First-principles data

- CuTa3O8 (Pmmn): SevenNet-l3i5 (machine-learned potential) E_form -2.43 eV per atom
- BaO6SrTi2 (R3m, rhombohedral): r2SCAN (remark: doubtful: it includes the strain energy of another functional's geometry) E_form -3.43 eV per atom
- Sr2CaMoO6 (I4/m): PBEsol E_form -2.79 eV per atom
- Hf3N8Si3 (R3, rhombohedral): PBEsol E_form -1.29 eV per atom
- C5PbSi5Sn (P3, trigonal): PET-OMat-S (machine-learned potential) E_form 0.36 eV per atom
- NiSi (P63/mmc, hexagonal), input structure: wurtzite (B4): PBEsol E_form -0.02 eV per atom; vs experimental value: NiSi (Pnma): formation enthalpy = -85.9 kJ/mol, or -0.445 eV/atom
- SC16 AsGa: PET-MAD-S 1.6 (machine-learned potential) E_form -0.28 eV per atom; vs experimental value: AsGa (F-43m): formation enthalpy = -71 kJ/mol, or -0.368 eV/atom (298 K)
- Ag2AsBiO6 (R3, rhombohedral): LDA E_form -0.99 eV per atom
- Co2Ir (I4/mcm, tetragonal): LDA (remark: doubtful: it includes the strain energy of another functional's geometry) E_form 0.53 eV per atom
- Li2O6SbTa (R3, rhombohedral): SevenNet-0 (machine-learned potential) E_form -2.22 eV per atom
- N3NbTi2 (C2/m, monoclinic), ordered C2/m structure with 44% unlike-atom pairs: PBE E_form -1.47 eV per atom
- FeMnNiPd (P4mm, tetragonal): LDA (remark: doubtful: it relaxed to a cell whose proportions differ from the given one's by over 8%) E_form 0.11 eV per atom
- NiIrCl6 (C2): PBE+D3(BJ) E_form -0.62 eV per atom
- AsBInSb (Pmm2, orthorhombic): LAK (remark: doubtful: it includes the strain energy of another functional's geometry) E_form 0.26 eV per atom
- AuIrSn2Zr2 (R3m, rhombohedral): PW91 (remark: doubtful: it includes the strain energy of another functional's geometry) E_form -0.74 eV per atom
- Al2AsSb (P3m1, trigonal): PBE E_form -0.29 eV per atom
- In2S3 (Imm2, orthorhombic): PBEsol+D3 (remark: doubtful: it includes the strain energy of another functional's geometry) E_form -0.66 eV per atom; vs experimental value: In2S3 (I41/amd): formation enthalpy = -355.8 kJ/mol (298 K)
- Sn2Si6CGe7 (P3m1): PBEsol E_form 0.24 eV per atom
- HgZnO2 (P3m1): r2SCAN E_form -0.88 eV per atom
- Al2AsInSb2 (Cm, monoclinic): WC (remark: doubtful: it includes the strain energy of another functional's geometry) E_form -0.19 eV per atom
- Fe2IrNi2 (R-3m, rhombohedral): LDA (remark: not the ground state; doubtful: it includes the strain energy of another functional's geometry) E_form 0.07 eV per atom
- Si6TaTiV (P2, monoclinic): SevenNet-l3i5 (machine-learned potential) E_form -0.50 eV per atom
- Pt5Se4 (P21/c, monoclinic): optB88-vdW (remark: doubtful: it includes the strain energy of another functional's geometry) E_form -0.25 eV per atom; vs experimental value: formation enthalpy = -265.4 kJ/mol (298 K)
- F4MgNaRb (P4/mmm, tetragonal): LDA (remark: doubtful: it includes the strain energy of another functional's geometry) E_form -3.03 eV per atom